Calculated properties

| Crystal | Case | Method | Remark | Core-level N 1s binding-energy shift (relative to N bonded to H and 2 C in gaseous HNEtMe) [eV] | Initial-state part of the N 1s shift (relative to N bonded to H and 2 C in gaseous HNEtMe) [eV] | Final-state (screening) part of the N 1s shift (relative to N bonded to H and 2 C in gaseous HNEtMe) [eV] |
|---|---|---|---|---|---|---|
| amorphous SiO2 with 4.1 OH per nm² | N atom (in C3H10N, which has no bond to the surface; bonded to 2 H and 2 C; donating 2 H bonds to O) of reacted HNEtMe (turned into C3H10N (with H from the slab, with no bond to the surface)), coverage 0.69 per nm² | r2SCAN ΔSCF on r2SCAN+rVV10 geometries | not checked against measurements; one small patch, and a learned potential made the glass; the surface is metastable, as it has a lower form; other products may be lower | 2.14 | 3.01 | -0.87 |